formula  space group  system  method  remark  result
PbNi7Ge12O32  No. 8  -  r²SCAN+U  the magnetic order is undecided  maximum on-site magnetic moment 1.70 μ_B; net magnetization 0.04 T; energy by which FM order is favored over the best competing order -1 meV per magnetic atom
raspite (lead tungsten oxide)  No. 14  (001) slab  r²SCAN+rVV10  -  ionization potential 6.69 eV
CaNi3  R-3m  (10-11) surface  r2SCAN  -  work function Φ 2.87 eV
Ta2Mo  I4/mmm  (103) surface  r²SCAN+rVV10  -  work function Φ 4.88 eV
ordered In2Se2.5S0.5  No. 12  -  r2SCAN  -  formation energy from the elements -0.62 eV/atom
Sr2Hf3S8  C2/m  -  r2SCAN  -  V/N 25.6 Å3/atom
Sc2V3O8  C2/m  -  r2SCAN  -  V/N 11.4 Å3/atom
KBiW2O8 (potassium bismuth double tungstate)  No. 15  -  r2SCAN  -  V/N 13.8 Å3/atom